DFT results

4H-SiC (P6$_{3}$mc), vanadium substituting for silicon paired with fluorine substituting for carbon, 4H polytype, charge 0, spin 1, on the hexagonal site of Si and the quasi-cubic site of C, about Cs symmetry, nucleus: C with 3 Si at 1.85 to 1.86 Å and 1 V at 1.99 Å, 1.99 Å from the atom with the most spin / HSE06 hybrid DFT / isotropic ¹³C hyperfine coupling constant -13.0 MHz / ¹³C anisotropic hyperfine parameter b (A∥ = a + 2b) -0.46 MHz / spin density integrated over the atom's Voronoi cell -0.016 electrons / integrated s spin density inside the atomic PAW sphere -0.004 electrons / N$_{p}$↑ − N$_{p}$↓ in the atom's PAW sphere -0.023 electrons
hydrolytic cleavage of the B–N bond of the BN cluster B(NH$_{2}$)(OH)-NHB(NH$_{2}$)$_{2}$ in aqueous solution, aided by H$_{3}$PO$_{4}$, 3 further explicit waters, etchant at 1 mol/L, associative path / r2SCAN-D4/SMD//B3LYP-D4 (remark: this method missed its lab check; no saddle was found, so a constrained structure stands in for it) / first transition-state free energy referenced to the reactants at infinite separation (boron–oxygen bond formation, 25 °C) 20.2 kJ mol⁻¹
body-centered tetragonal NbO$_{2}$ (I4$_{1}$/a), hydrogen in an interstitial position / DD-RSH-CAM (remark: this charge state isn't settled) / closest hydrogen–oxygen distance, charge state +1 0.96 angstrom
tetragonal Ru$_{2}$Al$_{3}$ (I4/mmm), manganese substituting for ruthenium, rich limits set by the pure elements or spontaneous vacancies, ignoring other compounds / optB86b-vdW on r2SCAN geometries (remark: not checked against measurements) / heat of solution of bulk manganese at the Ru-rich limit 1.13 eV / heat of solution of bulk manganese at the Al-rich limit -0.54 eV